DFT results

Tl2ZnSnSe4 (No. 121) by DFT (LDA) (remark: doubtful: the gap is so narrow that the bands may be crossed or inverted) -> computed smallest direct gap 0.040 eV